Q: What does rev-vdW-DF2 on r²SCAN+rVV10 geometries give for one H2O molecule on free-standing monolayer 1H-MoS2 with one Mo vacancy (remark: r2SCAN+rVV10 missed its lab check on the few such cases measured)?
A: The physical adsorption energy (negative = energetically favorable) is -0.171 eV.

Q: What does rev-vdW-DF2//r²SCAN+rVV10 give for the reaction Rh* + HCOOH(g) → Rh(HCOO)* + 0.5 H2(g) at the added Rh atom (originally bonded to 3 Rh) on Rh(111) surface with an adatom (surface area of 1.55 nm² per cell) (remark: not checked against measurements; its electronic state is in doubt; r2SCAN+rVV10's magnetism here may be an artefact)?
A: The reaction energy for uptake of the ligand is -1.24 eV.

Task: estimate the r²SCAN + Boltzmann transport with a constant mean free path result for Pt2Ga3 [P-3m1, #164] (relaxed using the r2SCAN functional) (remark: this method missed its lab check).
Answer: normal Hall coefficient at 295 K (low field along a, negative for n-type conduction) 5.04 ×10⁻¹⁰ m³/C, weak-field ordinary Hall constant at 295 K for a c-axis field (positive if hole-like) 3.43 ×10⁻¹⁰ m³/C and orientationally averaged weak-field ordinary Hall coefficient at 295 K 4.50 ×10⁻¹⁰ m³/C

Task: estimate the LAK result for O interstitial in an amorphous Ta2O5 stack between TiN(001) electrodes with 5.2 nm⁻² excess O (1.8 Å from the terminating plane of the electrode at interface 1, density per area 8.6×10¹³ cm⁻²) (remark: one site in one model).
Answer: number of electrons donated to the metal gate by the defect, Bader partitioning -1.15 and charge state of the O atom by Bader charge partitioning -1.14 e

Q: What does DFT-HSE06 give for DB_N (back bonds to two Si) near the Si(110)/SiO2 interface (nitrided SiO2) (0.3 Å into the amorphous SiO2 from interface 2, total charge +1, reaction: N-H → bare N + H in a nearby bond) (remark: one path at one site in one model; a carrier stays in the bands, so the reacting atoms have another charge; not checked against measurements)?
A: The E_a (forward) is 3.22 eV, the reverse activation energy is 1.01 eV and the energy of reaction (final minus initial state) is 2.21 eV.

Q: What does CCSD(T)//ωB97X-D3(BJ) give for the gas-phase dissociative electron attachment e⁻ + SiH2Me → SiHMe⁻ + H (remark: not checked against measurements)?
A: The thermochemical reaction threshold ΔE(0 K) is 2.16 eV.

Q: What does r²SCAN+rVV10 give for CF3COOH adsorbate on the clean (111) surface of copper (1.14 intact molecules per nm²)?
A: The deformation energy of the surface is 0.05 eV, the adsorbate distortion energy is 0.07 eV, the adsorbate-surface interaction energy relative to the deformed fragments is -0.71 eV and the nonlocal dispersion contribution to the adsorption energy is -0.26 eV.

Task: estimate the DD-PBE0 result for interstitial O in amorphous Ga-Zn oxide (Ga:Zn = 1:1) (at a site where it rests at charge 0 as a peroxide ion, with O bonded to Zn at 2.02 Å, Ga at 2.04 Å, Zn at 2.25 Å, and O bonded to Zn at 1.99 Å, Zn at 2.02 Å) (remark: a learned potential made the glass; not checked against measurements, and a related check on crystals missed; a single hole may be bound too weakly; one site in one model).
Answer: transition level ε(0/-) measured down from the CBM 1.55 eV, transition level ε(-/2-) measured down from the CBM 2.48 eV, acceptor ionization energy (0/-) 2.89 eV and transition level ε(-/2-) measured from the VBM 1.96 eV

Q: What does PBEsol ΔSCF on r²SCAN+rVV10 geometries give for an As atom (bonded to 3 H, and to Si of the surface) of intact adsorbed AsH3 on bare Si(100), with buckled dimers (p(2×2)) (coverage 0.85 per nm²) (remark: its lab check passed, but had no case like this; its calibration, in a metal, may not carry over; at best metastable, as a reacted form is lower)?
A: The BE(As 3d5/2) relative to E_vac of the surface prior to adsorption (single-line experimental calibration) is 48.43 eV.

Q: What does DFT-r2SCAN give for a Zn atom (bonded to 4 O; to 5 O without the defect; 2.27 Å from the defect) at an O vacancy (charge +2; the missing O was bonded to 3 In and 1 Zn; nearest metals Zn at 2.3 Å, In at 2.3 Å, In at 2.4 Å, In at 2.7 Å and Zn at 3.1 Å) in amorphous 10:1:1 indium-gallium-zinc oxide (remark: not checked against measurements; a learned potential made the glass; without the cell's charged background, about 0.2 eV higher per unit of positive charge; with the core hole its sign may differ)?
A: The initial-state Zn 1s binding energy relative to the average for zinc in the defect-free film is 0.36 eV and the initial-state ΔBE(Zn 1s) vs. the same atom without the defect is 0.56 eV.

Task: estimate the ωB97M-V//ωB97X-D3(BJ) result for the gas-phase DI channel e⁻ + BrF4 → 2e⁻ + BrF3⁺ + F (remark: not checked against measurements).
Answer: thermochemical reaction threshold ΔE(0 K) 13.06 eV

Task: estimate the r²SCAN+rVV10 result for an Ir adatom on bare MgO(100).
Answer: shortest distance to an O atom at the transition state of the lowest-barrier hop 2.46 Å, height above the topmost atom of the clean surface at the saddle point of the lowest-barrier hop 2.02 Å, Bader charge at the saddle point of the lowest-barrier hop -0.29 e and adatom local spin magnetic moment, magnitude, by Hirshfeld analysis at the saddle of the minimum-barrier hop 2.65 μB